DFT results

Rb4HIBr2 [P2/m] | r²SCAN+rVV10 | mean electron mass 0.91 electron masses
Ba2SnS4 [P21/m] | r²SCAN | mean electron mass 0.52 electron masses
ScGaAu2O6 (scandium gallium gold oxide) [P2/m] | r²SCAN (remark: doubtful) | mean electron mass 4.29 electron masses
Cs2MgCdAs2 (cesium magnesium cadmium arsenide) [P-4m2] | r²SCAN | mean electron mass 0.20 electron masses
Na3Li5Te4 (sodium lithium telluride) [P-43m] | r²SCAN | mean electron mass 0.40 electron masses
SrCa2Te3 (strontium calcium telluride) [P-3m1] | OFR2 | mean electron mass 0.36 electron masses
ZnAlBTe4 [I-4] | LDA+U | mean electron mass 0.41 electron masses
Ga5P4As [I-4m2] | LDA (remark: doubtful) | mean electron mass 0.25 electron masses